First-principles data

1. hydroxylated monoclinic HfO2(-111), with 2.3 terminal OH and 2.3 bridging OH per nm², surface Hf atom (bonded to 5 O; 1.6 Å below the adsorbate-free surface's top heavy atom) beside the adsorbed product of the step O-H* + (O)2Hf(NEtMe)2* → (O)3Hf(NEtMe)* + HNEtMe (earlier: Hf(NEtMe)4 binds at O-H and loses NEtMe as HNEtMe, then the grafted group loses NEtMe as HNEtMe to another O-H), coverage 0.76 per nm²: r2SCAN ΔSCF on r2SCAN+rVV10 geometries (remark: its lab check passed, but had no case like this; its calibration, in a metal, may not carry over; the product may have lower forms; less sure for a transition metal in a compound) Hf 4f7/2 binding energy (referenced to the vacuum level of the adsorbate-free surface, calibrated to one measured line) 21.34 eV